First-principles data

Formula, Symmetry, System, Theory, Remark, Substitution energy E_sub [eV]
GeS2, P42/nmc, "Te substituting for S, 1 in 16", HSE06+D3(BJ), -, 1.11
Mg₇In₂Ga₂, C2/m, "Cd-for-In substitution (CdIn), 1 in 6", DFT (PBEsol), -, 0.03
rhombohedral BiFeO3, R3c, "Se substituting for Fe, 1 in 8", r²SCAN+rVV10, -, 4.75
Hf₃SnS₈, P2/m, "vanadium-for-Hf substitution (site 1 of 2), 1 in 6", r²SCAN+D3(BJ), -, 2.84
triclinic CuWO4, P-1, "Sc substituting for W, 1 in 4", r²SCAN+D3(BJ), not the ground state; doubtful: it includes the strain energy of another functional's geometry, 1.45
In₄Al₄P₇As, Pm, "Ge-for-In substitution (GeIn) (site 3 of 4), 1 in 8", hybrid DFT (HSE06), doubtful: it includes the strain energy of another functional's geometry, 1.41
Pd₂Ge, P31m, "Al-for-Ge substitution (AlGe) (site 2 of 2), 1 in 9", PET-MAD-S 1.6 (machine-learned potential), -, -0.79
thortveitite (Sc₂Si₂O₇), -, "Re-for-Sc substitution (ReSc), 1 in 8", vdW-DF2, doubtful: it includes the strain energy of another functional's geometry, 8.79
ZrSn₂S₂Se₄, P3m1, "Bi-for-Sn substitution (BiSn) (next to 3 S and 3 Se), 1 in 8", r²SCAN+D3(BJ), -, 1.20
chalcopyrite AgGaTe₂, -, "Li-for-Ag substitution (LiAg), 1 in 8", MACE-MPA-0 (machine-learned potential), -, -1.31
Li₂CdSiO₄, Pmn2₁, "In-for-Si substitution (InSi), 1 in 4", hybrid DFT (HSE06), doubtful: it includes the strain energy of another functional's geometry, 8.56
Pd₂₀Te₇, R3̄, "Bi-for-Pd substitution (BiPd) (site 3 of 4), 1 in 20", DFT (r2SCAN), -, 0.85